Simulation summary

Within r2SCAN+U, YCrWO6 [Pna21, no. 33] (temp. 300 K) is found to have a phonon frequency below which 50% of the heat is carried of 67 1/cm and a phonon frequency below which 90% of the heat is carried of 136 1/cm.
Within DFT-r2SCAN, Zn2SiSe4 [I-42m] (at 300 K) is found to have a phonon frequency below which 50% of the heat is carried of 40 1/cm and a phonon frequency below which 90% of the heat is carried of 71 1/cm.
Within DFT-r2SCAN, 2H-CuAlO2 (temp. 300 K) is found to have a phonon frequency below which 50% of the heat is carried of 135 1/cm and a phonon frequency below which 90% of the heat is carried of 385 1/cm.
ordered Hg0.5Zn0.5Se [Pna21, no. 33] (temp. 300 K) was studied in r2SCAN+rVV10, where its phonon frequency below which 50% of the heat is carried equals 24 1/cm and its phonon frequency below which 90% of the heat is carried equals 96 1/cm.
Within DFT-r2SCAN, PdSO4 [P42/m, no. 84] (temp. 300 K) is found to have a phonon frequency below which 50% of the heat is carried of 69 1/cm and a phonon frequency below which 90% of the heat is carried of 158 1/cm.
Within DFT-r2SCAN, alpha-Y2NCl3 (temp. 300 K) is found to have a phonon frequency below which 50% of the heat is carried of 79 1/cm and a phonon frequency below which 90% of the heat is carried of 475 1/cm.
Ba3ZnSb2O9 [P63/mmc] (at 600 K) was studied in DFT-r2SCAN, where its phonon frequency below which 50% of the heat is carried equals 80 1/cm and its phonon frequency below which 90% of the heat is carried equals 427 1/cm.
Within DFT-r2SCAN, Li4Ca(BO3)2 [Pnnm, no. 58] (temp. 300 K) is found to have a phonon frequency below which 50% of the heat is carried of 63 1/cm and a phonon frequency below which 90% of the heat is carried of 191 1/cm.
Tl2CaO2 [R-3m] (at 300 K) was studied in r2SCAN+rVV10, where its phonon frequency below which 50% of the heat is carried equals 59 1/cm and its phonon frequency below which 90% of the heat is carried equals 235 1/cm.
BaFe2(P2O7)2 [P-1, no. 2] (temp. 300 K) was studied in r2SCAN+U, where its phonon frequency below which 50% of the heat is carried equals 67 1/cm and its phonon frequency below which 90% of the heat is carried equals 223 1/cm.
Within DFT-r2SCAN, NaBa3PaO6 [R-3c, no. 167] (temp. 300 K) is found to have a phonon frequency below which 50% of the heat is carried of 40 1/cm and a phonon frequency below which 90% of the heat is carried of 295 1/cm.
K2PbO3 [P63/mcm, no. 193] (temp. 600 K) was studied in DFT-r2SCAN, where its phonon frequency below which 50% of the heat is carried equals 48 1/cm and its phonon frequency below which 90% of the heat is carried equals 141 1/cm.
Eu2SiO3Cl2 [I4/m] (at 300 K) was studied in DFT-r2SCAN, where its phonon frequency below which 50% of the heat is carried equals 31 1/cm and its phonon frequency below which 90% of the heat is carried equals 118 1/cm.
LiMnSb [P4/nmm, no. 129] (temp. 300 K) was studied in DFT-r2SCAN, where its phonon frequency below which 50% of the heat is carried equals 44 1/cm and its phonon frequency below which 90% of the heat is carried equals 96 1/cm.
Within r2SCAN+U, SrV2O(PO4)2 [Pnma, no. 62] (temp. 300 K) is found to have a phonon frequency below which 50% of the heat is carried of 65 1/cm and a phonon frequency below which 90% of the heat is carried of 321 1/cm.
Ca2Zr7O16 [R-3, no. 148] (temp. 600 K) was studied in DFT-r2SCAN, where its phonon frequency below which 50% of the heat is carried equals 83 1/cm and its phonon frequency below which 90% of the heat is carried equals 184 1/cm.
CsNaHfO3 [Cmcm, no. 63] (temp. 600 K) was studied in DFT-r2SCAN, where its phonon frequency below which 50% of the heat is carried equals 47 1/cm and its phonon frequency below which 90% of the heat is carried equals 454 1/cm.
Within DFT-r2SCAN, AgSiBO4 [I-4, no. 82] (temp. 300 K) is found to have a phonon frequency below which 50% of the heat is carried of 84 1/cm and a phonon frequency below which 90% of the heat is carried of 349 1/cm.
Tm2O2(CN2) [P-3m1, no. 164] (temp. 300 K) was studied in DFT-r2SCAN, where its phonon frequency below which 50% of the heat is carried equals 74 1/cm and its phonon frequency below which 90% of the heat is carried equals 168 1/cm.
Within r2SCAN+U, SrFe3O(PO4)3 [P21/m, no. 11] (temp. 300 K) is found to have a phonon frequency below which 50% of the heat is carried of 57 1/cm and a phonon frequency below which 90% of the heat is carried of 186 1/cm.
NaCdPO4 [Pnma, no. 62] (temp. 300 K) was studied in DFT-r2SCAN, where its phonon frequency below which 50% of the heat is carried equals 51 1/cm and its phonon frequency below which 90% of the heat is carried equals 147 1/cm.
alpha-V2O5 (temp. 300 K) was studied in r2SCAN+rVV10, where its phonon frequency below which 50% of the heat is carried equals 91 1/cm and its phonon frequency below which 90% of the heat is carried equals 368 1/cm.
MnMoSe4 [P-6m2, no. 187] (temp. 300 K) was studied in r2SCAN+rVV10, where its phonon frequency below which 50% of the heat is carried equals 56 1/cm and its phonon frequency below which 90% of the heat is carried equals 114 1/cm.
Within r2SCAN+U+rVV10, RbCrCl3 [C2/c, no. 15] (temp. 300 K) is found to have a phonon frequency below which 50% of the heat is carried of 29 1/cm and a phonon frequency below which 90% of the heat is carried of 97 1/cm.